Q: What does PBE+D3(BJ) give for In4PN3 (P-43m) (remark: doubtful: it includes the strain energy of another functional's geometry)?
A: The enthalpy of mixing ΔH<sub>mix</sub> from the F-43m end members InP and InN is 119.4 meV atom⁻¹.